- ordered LaMg3Si0.5Ge0.5 in Amm2, no. 38: r2SCAN+SOC density of states within about 0.2 eV of the Fermi level 0.429 states/eV per atom